Simulation summary

r²SCAN run on am-InGaZnO₄, O atom (bonded to 1 In, 1 Ga and 1 Zn; 2.81 Å from the defect) at an O vacancy (charge +2; the missing O was bonded to 1 Ga and 2 Zn; nearest metals Zn at 2.2 Å, Ga at 2.5 Å, Zn at 2.8 Å, Ga at 3.1 Å and Ga at 3.5 Å) (remark: not checked against measurements; a learned potential made the glass; without the cell's charged background, about 0.2 eV higher per unit of positive charge; with the core hole its sign may differ) finished: initial-state O 1s binding energy relative to the average for oxygen in the defect-free film = 0.57 eV, initial-state O 1s core-level binding energy shift relative to the same atom in the defect-free structure = 0.35 eV